First-principles data

At the r²SCAN molecular dynamics level, the recoil ejection of F from the surface of fluorinated monoclinic HfO2(-111), with 18.3 F per nm² (kick along the outward normal to the F atom, which has 1 F-Hf bond to the surface and is outermost, 1.31 nm² cell at 0 K) (remark: not checked against measurements; from the kinematics of one elastic head-on hit from behind, so not a sputtering threshold) shows a lowest helium ion kinetic energy that can impart the threshold recoil of 13.2 eV, a lowest neon ion kinetic energy that can impart the threshold recoil of 7.60 eV, a lowest argon ion kinetic energy that can impart the threshold recoil of 8.69 eV, a lowest krypton ion kinetic energy that can impart the threshold recoil of 12.6 eV, a lowest xenon ion kinetic energy that can impart the threshold recoil of 17.2 eV and a threshold incident electron energy E_th for knock-on ejection of 62.0 keV.